Simulation summary

1. SiO₂(101) (α-cristobalite, 4.9 single silanols/nm²), band of the C-C stretch of CH2 bonded to two C (mixed with the rock of CH2 bonded to two C; the 2nd highest in wavenumber of 4 such; one mode per cell) at the reacting site after the step O-H* + Ir(EtCp)(cod) → O-Ir(cod)* + EtCpH (cod = 1,5-cyclooctadiene), slab model with a cell area of 1.6 nm²: rev-vdW-DF2 (remark: the product may have lower forms) mean bond length ⟨r⟩ of the stretching bonds 1.533 Å